Calculated properties

PET-OMat-S (machine-learned potential) predicts that monoclinic ScVB2 in P2_1/m, No. 11 has a shear modulus (Hill average) of 139.5 GPa, a Young's modulus (Hill average) of 326.9 GPa, a Poisson's ratio (Hill average) of 0.172, a longitudinal speed of sound in a polycrystal of 8.892 km/s, a transverse speed of sound in a polycrystal of 5.599 km/s and an elastic Debye temperature of 826.0 K.
PBEsol predicts that rhombohedral AlB3SbAs3 in R3m, No. 160 has an energy of mixing from AlB3Sb4 and AlB3As4 in the P-43m structure of 37.43 meV/atom.
SCAN predicts that cubic potassium fluoride(001) surface in Fm-3m, No. 225 (15.9 Å slab) has an electron affinity of 0.33 eV.
PBE+D3 gives the neutral Zn vacancy (3-fold site) in rhombohedral Zn2PBr in R3m, No. 160 (28-atom simulation cell, with respect to the elemental phases) a formation energy of 2.35 eV.
optB88-vdW predicts that tetragonal ScAg2 in I4/mmm, No. 139 has a density of states within about 0.2 eV of the Fermi level of 0.414 states/eV per atom and a mean Fermi velocity of 5.071 10⁵ m/s.
PBE gives the neutral Bi vacancy in a sheet of LaBiI6 (periodic cell with 32 atoms) a height between the outermost atoms of 3.853 Å, a mean outward shift of the defect site's first shell of neighbours of -0.325 Å and a largest shift of a host atom of 0.504 Å.
LDA predicts that ZnGeHfSnO6 in R3 (remark: doubtful: the cell and its end members may not have kept one structure) has an energy of mixing from ZnGeSn2O6 and ZnGeHf2O6 in the R3 structure of 8.881 meV/atom.
PBEsol predicts that tetragonal PrYH6 in P4/mmm, No. 123 has a net magnetic moment of 0.26 μB per atom.
PBE predicts that hexagonal Mg2AuAgZn2 in P-6m2, No. 187 has a lattice constant a of 4.533 Å and a lattice constant c of 5.910 Å.
rigid-ion Morse (force field) gives the (010) surface of MgZn3O4 in Amm2 (4.0 Å film) a surface energy of 3.05 J/m².
LDA predicts that the (11-20) surface of Pb2SnCd2S5 in R3m (8.0 Å film) has an ionization potential of 5.03 eV.
PET-MAD-S 1.6 (machine-learned potential) predicts that monoclinic SnGe3HfSiN8 in Pm, No. 6 has a volume of 13.3 Å³ per atom.
PBE predicts that an ultrathin sheet of MgSnI4Br2 has an electron affinity of 5.31 eV.
WC gives hexagonal Mn3Ir(10-10) surface in P6_3/mmc, No. 194 (8.8 Å slab) (remark: doubtful) a density of states within about 0.2 eV of the Fermi level of 0.982 states/eV per atom.
PBE gives La6YLuO12 in R-3 a mean electron effective mass of 0.59 electron masses.
PBEsol gives Sc3AlN4 in Pm-3m a density of 4.263 g/cm³, a mean distance to the nearest neighbour of 2.197 Å, a lattice constant a of 4.395 Å, a mean distance from Sc to its 6 nearest neighbours of 2.197 Å and a mean distance from Al to its 6 nearest neighbours of 2.197 Å.